| compound | system | functional | remark | quadrupole coupling C_Q of ¹¹⁵In [MHz] |
|---|---|---|---|---|
| a-InGaZnO4 (low density, 4.75 g/cc) | In atom (bonded to 5 O; to 6 O without the defect; 2.64 Å from the defect) at an O vacancy (charge 0; the missing O was bonded to 2 In, 1 Ga and 1 Zn; nearest metals Ga at 2.0 Å, Zn at 2.5 Å, In at 2.6 Å, In at 2.9 Å and Zn at 3.3 Å) | LAK on r2SCAN geometries | such values missed their lab check, which had only other elements; a learned potential made the glass | 264 |